{"formula": "TiPtSO3", "sg": "Cm", "xc": "DFT (PBEsol)", "remark": "doubtful: the cell and its end members may not have kept one structure", "energy of mixing from TiPtO4 and TiPtS4 in the I41md structure [meV/atom]": 116.7}